YNi4Ge in Cmmm
functional: r²SCAN
volume per atom: 13.7 A^3/atom

MgRuNi₂C in P4/mmm, No. 123
functional: r²SCAN
volume per atom: 11.5 A^3/atom